At the DFT (PBEsol) level, a TiSbTe(100) slab in #71 (11.1 Å film) shows a work function Φ of 4.30 eV.